First-principles data

We ran r²SCAN on monoclinic Sc3Ag3Te2Se4 in C2/m ([001], [010] shear strain component = +2.25%) and found that its E_strained − E_unstrained is 0.445 meV per atom and its τ_shear is 0.272 GPa.
We ran r²SCAN on rhombohedral Pt in R-3m (+2% (0001) biaxial strain) (remark: doubtful) and found that its E_strained − E_unstrained is 13.19 meV per atom.
When tetragonal WV2O6 in P4_2/mnm (uniaxial [100] strain of +1.5%, laterally clamped) is calculated with PET-OMat-S (machine-learned potential), the E_strained − E_unstrained is 2.044 meV per atom and the tension-positive uniaxial stress is 3.833 GPa.
When cubic Pt7Pb in Fm-3m (-1% (110) biaxial strain) is calculated with r²SCAN, the E_strained − E_unstrained is 1.677 meV per atom and the direction-averaged in-plane stress σip (positive for tension) is -1.692 GPa.
When hexagonal AlPO4 in P6_422 (+1% (0001) biaxial strain) is calculated with PBEsol, the E_strained − E_unstrained is 0.859 meV per atom and the direction-averaged in-plane stress σip (positive for tension) is 1.111 GPa.
We ran PBEsol on AgBC4N4 in P-43m (+1.6% uniaxial strain along [001], other dimensions held) and found that its E_strained − E_unstrained is 0.463 meV per atom and its tension-positive uniaxial stress is 0.710 GPa.
When TaMoCo4Al2 in P4/mmm (+0.75% biaxial strain in the (001) plane) is calculated with EAM (force field), the E_strained − E_unstrained is 0.116 meV per atom and the direction-averaged in-plane stress σip (positive for tension) is 0.230 GPa.
We ran r2SCAN+D3(BJ) on trigonal La2GeBr2 in P-3m1 ([1-100], [11-20] shear strain component = +1.12%) and found that its E_strained − E_unstrained is 0.291 meV per atom and its τ_shear is 0.263 GPa.
We ran PET-OMat-S (machine-learned potential) on monoclinic Mg4AuCu2Al in C2/m ([100], [010] shear strain component = +1.5%) (remark: doubtful) and found that its E_strained − E_unstrained is 0.369 meV per atom and its τ_shear is 0.460 GPa.
We ran PET-OMat-S (machine-learned potential) on orthorhombic NbMnFe in Imma ([100] axis strained uniaxially by +1%) and found that its E_strained − E_unstrained is 0.523 meV per atom and its tension-positive uniaxial stress is 1.246 GPa.
When Ca5Pt4 in C2/m (+2.25% biaxial strain in the (001) plane, other dimensions held) is calculated with PBEsol, the E_strained − E_unstrained is 9.606 meV per atom and the direction-averaged in-plane stress σip (positive for tension) is 2.881 GPa.
When L10 VRh (uniaxial [100] strain of +2%, laterally clamped) is calculated with PET-OMat-S (machine-learned potential), the E_strained − E_unstrained is 5.955 meV per atom and the tension-positive uniaxial stress is 6.840 GPa.